First-principles data

Calculations on BiAuO2 (P21/m, #11) with r2SCAN yield an average volume per atom of 17.5 Å³/atom.